| formula | space group | case | method | remark | result |
|---|---|---|---|---|---|
| Sn2CN4 | Aea2 | - | r²SCAN | - | mass per unit volume 3.810 g cm⁻³; average nearest-neighbor distance ⟨dNN⟩ 1.673 angstrom; lattice parameter a 6.242 angstrom; b-axis lattice constant 15.13 angstrom; cell parameter along the c axis 5.639 angstrom; avg. NN distance at the Sn site (4 neighbors) 2.027 angstrom |
| CaLa2Te3 | P-3m1 | - | GGA-PBEsol | - | density of electronic states g(E) within roughly 0.2 eV on either side of the Fermi level 0.523 states/eV per atom; arithmetic mean of the Voigt and Reuss shear moduli 24.87 GPa; E_VRH 64.37 GPa; C11 83.07 GPa; C12 27.99 GPa; C13 44.08 GPa |
| AlBN2 | R3m | - | mBJ | - | computed E_gap 4.47 eV |
| NaCuC2 | P4/mmm | - | r²SCAN | - | min. optical phonon freq. at Γ (imag. as negative) 98.69 1/cm |
| BiNbO4 | Pbcn | on the lattice of BiVO4 | GGA-PBEsol | - | min. optical phonon freq. at Γ (imag. as negative) -47.27 1/cm; relative permittivity εr (electronic contribution, averaged over directions) 6.502; direction-averaged n(0) 2.550 |
| LiH2I | P21/m | - | HSE06+D3 | doubtful | computed lowest direct bandgap 5.899 eV |
| In4Al2N3Sb3 | P3m1 | - | r²SCAN | - | min. optical phonon freq. at Γ (imag. as negative) 21.49 1/cm |
| Si5C3 | I-42m | +3% uniaxial strain along [001] | Tersoff (force field) | - | strain energy 6.535 meV atom⁻¹; stress along the uniaxial loading direction (positive for tension) 5.645 GPa |
| trigonal Se | - | -0.75% uniaxial strain along [1-100] | optB88-vdW | doubtful: it relaxed to a cell whose proportions differ from the given one's by over 8% | strain energy 0.077 meV atom⁻¹; stress along the uniaxial loading direction (positive for tension) -0.132 GPa |
| ordered Hg0.75Mg0.25Se | R3m | - | GGA-PBEsol | - | E_f -0.45 eV atom⁻¹ |
| corundum-type V2O3 | R-3c | - | optB88-vdW | - | magnetization M 0.76 μB/atom |
| InSb | Cmcm | +3.6% biaxial strain in the (010) plane, other dimensions held | HSE | - | density of electronic states g(E) within roughly 0.4 eV on either side of the Fermi level 0.355 states/eV per atom; strain energy 17.36 meV atom⁻¹; mean in-plane stress (negative in compression) 2.532 GPa |
| Al2PNbO8 | Cmmm | - | r²SCAN | without LO-TO splitting | highest Γ-point phonon frequency 918 1/cm |
| Ca3Sn2PbS6 | C2/m | - | optB86b-vdW | doubtful: it includes the strain energy of another functional's geometry | E_f -1.49 eV atom⁻¹ |
| ordered Zr0.5Ti0.5SeTe | P2/m | - | vdW-DF3-opt2 | - | E_f -1.02 eV atom⁻¹ |
| ScYN2 | Pmmn | - | TASK | - | computed lowest direct bandgap 0.915 eV |